First-principles data

rutile GeO2 [P42/mnm], interstitial tantalum (Ta_{i})
functional: DD-RSH-CAM
remark: a lower state may be missing; spin-orbit coupling matters here, and is left out; less sure for a partly filled d or f shell; the host's gap may be too wide; this method missed its lab check
(+3/+1) CTL above the VBM: 4.43 eV
(+3/+1) CTL below the CBM: 0.80 eV

wurtzite AlN [P63mc], interstitial P
functional: G₀W₀@r²SCAN + r²SCAN relaxation energies
remark: a lower state may be missing; the host's gap may be too narrow; not converged with the cell's size; not checked against measurements
(+1/0) CTL above the VBM: 2.90 eV
(0/-1) CTL above the VBM: 3.79 eV